First-principles data

amorphous HfO₂ with 6.7 OH per nm², recoil ejection of Hf(OH) from the surface, recoil group: whole Hf(OH), direction: outward normal, Hf-O bonds to surface: 6, depth of group's Hf below highest atom: 2.22 Å, cell: 1.19 nm², temperature: 0 K; r2SCAN molecular dynamics (remark: not checked against measurements; it probably comes clear as an ion, and the cost of making it neutral is counted; may be off, as the trajectory didn't conserve energy well; a learned potential made the glass); outward kinetic energy left to the Hf(OH)5 once it has escaped (estimated after a recoil of 14.71 eV): 0.05 eV